First-principles data

formula & space group & theory & energy of formation [eV per atom] \\
\hline
Fe$_{2}$Si$_{2}$Tm & I4/mmm, tetragonal & r²SCAN & -0.59 \\
K$_{7}$NaZn$_{4}$Ge$_{4}$O$_{15}$(O$_{2}$) & P2$_{1}$, no. 4 & r²SCAN & -1.79 \\
CuSiO$_{3}$ & P$\bar{6}$2m, no. 189 & r²SCAN+U+rVV10 & -2.12 \\
Hf$_{3}$Os$_{2}$Au$_{2}$ & I4/mmm, no. 139 & r²SCAN & -0.65 \\
Zn$_{2}$SnSiN$_{4}$ & Pna2$_{1}$, no. 33 & r²SCAN+rVV10 & -0.58 \\
NaSr$_{2}$Y(CN$_{2}$)$_{4}$ & P$\bar{1}$, no. 2 & r²SCAN & -0.88 \\
Sr$_{2}$Th$_{3}$Hf$_{5}$N$_{10}$ & C2/m, no. 12 & GGA-PBEsol & -1.66 \\
InTh$_{2}$N$_{3}$ & P3m1, no. 156 & r²SCAN & -1.20 \\
YZrCu2 & Amm2 & GGA-PBEsol & -0.13 \\
MgZnSiO$_{4}$ & Pnma, no. 62 & HSE & -2.52 \\
Ca2GdTaO6 & P21 & r²SCAN & -3.44 \\
(As$_{4}$SeS$_{2}$)(As$_{4}$S$_{3}$)$_{2}$ & Cm, no. 8 & r²SCAN+rVV10 & -0.12 \\
Ti$_{3}$Rh$_{2}$AgAu & Cmmm, no. 65 & r²SCAN & -0.55 \\
MgMn$_{3}$Au$_{2}$Te$_{12}$ & P2/m, no. 10 & r²SCAN & -0.32 \\
Li$_{2}$Ca$_{6}$Mg$_{3}$ZrS$_{12}$ & C2/m, no. 12 & r²SCAN & -2.05 \\
chalcopyrite LiGaSe$_{2}$ & - & r²SCAN+rVV10 & -1.04 \\